## SrIn2Al2 (space group Imm2), (100) surface, 4.7 Å film
DFT (PBE) results
mean distance to the nearest neighbour: 2.908 Å
distance between the film's outermost nuclei: 2.905 Å
shortest distance between two atoms: 2.655 Å

## (110)-oriented NaCl-type ScBi surface, 6.3 Å film
DFT (PBEsol) results
mean distance to the nearest neighbour: 2.924 Å
distance between the film's outermost nuclei: 4.623 Å
shortest distance between two atoms: 2.861 Å

## WTiO<sub>4</sub> (tungsten titanium oxide) (space group I-4m2), (100) surface, 7.9 Å film
DFT (PBE) results
mean distance to the nearest neighbour: 1.897 Å
distance between the film's outermost nuclei: 6.871 Å
shortest distance between two atoms: 1.783 Å

## Tl3AsSe3 (space group R3m), (11-20) surface, 4.9 Å film
DFT (PBEsol) results
mean distance to the nearest neighbour: 2.656 Å
distance between the film's outermost nuclei: 5.036 Å
shortest distance between two atoms: 2.389 Å

## (010)-oriented orthorhombic MgGeN<sub>2</sub> surface (space group Pna2<sub>1</sub>), 10.0 Å film
DFT (PBE) results
mean distance to the nearest neighbour: 1.892 Å
distance between the film's outermost nuclei: 8.618 Å
shortest distance between two atoms: 1.758 Å

## WTe2 (space group R3m), sheet, 4 layers
rVV10 results
mean distance to the nearest neighbour: 2.768 Å
height between the outermost atoms: 25.13 Å
mean spacing of the layers: 7.159 Å

## WP<sub>2</sub> (tungsten phosphide) (space group C2/m), (100) surface, 7.4 Å film
DFT (PBEsol) results
mean distance to the nearest neighbour: 2.414 Å
distance between the film's outermost nuclei: 5.711 Å
shortest distance between two atoms: 2.266 Å

## Ga2PAs (space group P3m1), (11-20) surface, 4.0 Å film
DFT (PBE) results
mean distance to the nearest neighbour: 2.343 Å
distance between the film's outermost nuclei: 2.584 Å
shortest distance between two atoms: 2.311 Å